We ran HSE06 on r²SCAN geometries on an O atom (bonded to 2 In and 2 Ga; 2.67 Å from the defect) at an O vacancy holding one H (charge -1; as H on metal; the missing O was bonded to 1 In, 1 Ga and 1 Zn; nearest metals In at 1.9 Å, Ga at 2.1 Å, Zn at 2.1 Å, Ga at 2.8 Å and Ga at 3.2 Å) in InGaZnO4 in the amorphous phase (remark: such values missed their lab check; a learned potential made the glass; it may ionize in a larger cell; metals trap two of the electrons, and in HSE06 such forms are almost never as stable as charge +1) and found that its C_Q(¹⁷O) is 2.65 MHz.